Crystal & Symmetry & Functional & G$_{VRH}$ [GPa] & E$_{VRH}$ [GPa] & Elastic stiffness constant C$_{11}$ [GPa] & Elastic stiffness constant C$_{12}$ [GPa] & Elastic stiffness constant C$_{13}$ [GPa] & Elastic stiffness constant C$_{33}$ [GPa] \\
\hline
Ba$_{2}$PbTiO$_{6}$ & P4mm, no. 99 & SevenNet-0 (machine-learned potential) & 61.56 & 152.9 & 212.3 & 66.55 & 56.96 & 129.2 \\